Calculated properties

Crystal & Space group & System & Functional & Remark & Highest zone-center phonon frequency [cm⁻¹] \\
\hline
Ba$_{2}$PbSnO$_{6}$ & Fm-3m, cubic & at 6 GPa & MACE-MPA-0 (machine-learned potential) & without LO-TO splitting & 735 \\
CdMg$_{2}$CoO$_{4}$ & Pm, monoclinic & - & PET-OMat-S (machine-learned potential) & without LO-TO splitting & 568 \\